Simulation summary

With RPBE on rescaled r²SCAN geometries, we obtain for (001) cleavage through a layer of substitutional Mn on Mo sites in tetragonal moly disilicide (MoSi₂) in I4/mmm, tetragonal (C11b structure with 2.44 Mn atoms per nm² (equivalently 1 per 4 2D primitive cells), neutral cell, separation between planes 1.33 Å apart, both cleavage faces terminated by Si) (remark: not checked against measurements; may be of another magnetic state) a rigid ΔW_sep per Mn atom (doped minus pure crystal) of -0.40 eV, a peak cohesive stress in unrelaxed cleavage, approximated by the stress at r2SCAN's peak-stress opening of 31.2 GPa and a relative change in peak traction compared with the pure crystal, estimated at the r2SCAN peak opening of -3.0 %.